| Crystal | Space group | Case | Method | Remark | Result |
|---|---|---|---|---|---|
| Co5Pd3 | I4/mmm | - | GGA-PBEsol | - | bulk modulus 216 GPa |
| HfSn3Te4 | I4mm | - | r²SCAN | - | density of states within about 0.4 eV of the Fermi level 0.713 states/eV per atom |
| Zn8S5SeTe2 | P3m1 | neutral S vacancy (site 5 of 5), 64-atom cell | DSH | - | computed widest gap near the Fermi level 1.147 eV; computed gap between filled and empty levels 1.147 eV |
| Mg3ScNi4 intermetallic | No. 123 | (110)-oriented surface, film thickness 6.5 Å | HSE | doubtful: it includes the strain energy of another functional's geometry | surface energy 1.33 J/m2 |
| Rh3NiGa2 intermetallic | No. 123 | Pb_{Ga} defect, 1/8 substitution | rev-vdW-DF2 | - | density of states within about 0.4 eV of the Fermi level 0.830 states/eV per atom; spin polarisation near the Fermi level -28.62 %; net spin moment of the cell 4.875 μB; largest spin moment on one atom 0.708 μB |
| hafnium molybdenum germanide Hf4MoGe3 | No. 140 | - | PET-OMAD-S (machine-learned potential) | without LO-TO splitting | highest zone-center phonon 271 cm-1 |
| Ba3Ca intermetallic | No. 12 | Ca_{Ba}⁰ defect (site 1 of 3), 32-atom simulation cell | HSE | - | density of states within about 0.4 eV of the Fermi level 1.346 states/eV per atom |
| Ag2HfS2Te | C2/m | - | HSE | - | computed band gap 1.69 eV |